{"compound": "Fr3Lu(PO4)2", "space_group": "P-3m1", "method": "r2SCAN", "m_n* parallel to the (001) plane [m_e]": 0.38, "electron effective mass along the c axis [m_e]": 0.41}
{"compound": "hexagonal Mg2Ni", "space_group": "P6222", "expt.": "density 3.43 g/cm³ (hexagonal, calculated from unit cell)", "method": "r2SCAN", "shear modulus [GPa]": 31.4, "Young's modulus E [GPa]": 81.9, "lateral contraction ratio ν": 0.31, "density [g/cm³]": 3.55, "bulk modulus B [GPa]": 70.7, "universal anisotropy factor A_U": 0.53}
{"compound": "AsRbSe₂", "space_group": "C2/c", "method": "r2SCAN+rVV10", "bulk modulus [GPa]": 16}
{"compound": "MgZn2WN4", "space_group": "I-42m", "method": "r2SCAN", "electron DOS effective mass [m_e]": 0.75, "N_C (300 K) [cm^-3]": 1.6e+19, "CB1–CB2 separation [eV]": 0.56, "hole mass [m_e]": 1.3, "hole density-of-states effective mass [m_e]": 2.3, "valence-band effective DOS at 300 K [cm^-3]": 9e+19}
{"compound": "Ti6Sn2Sb", "space_group": "P-62m", "method": "r2SCAN", "bulk modulus [GPa]": 118}
{"compound": "B₄Ru₄Sc", "space_group": "I4₁/acd", "method": "r2SCAN", "unscreened free-electron (Drude) plasma energy [eV]": 2.02, "minimum unscreened plasma energy over polarizations [eV]": 1.81, "solar absorptance α_s (opaque) [%]": 44, "light transmittance τ_v of a 10 nm layer [%]": 16, "spectral width of the hyperbolic regime [eV]": 0.00, "average interband ε₂ between 800 and 2500 nm": 29}
{"compound": "Hf₂Se₆Ta", "space_group": "C2/m", "method": "r2SCAN+rVV10", "absorption cross section per unit volume of a small sphere in water from 400 to 700 nm [μm²/μm³]": 18, "absorption cross section per unit volume of a small sphere in water from 700 to 1350 nm [μm²/μm³]": 3.1}
{"compound": "In₇Te", "space_group": "Fm3̄m", "method": "r2SCAN", "calculated band gap with SOC [eV]": 0.00}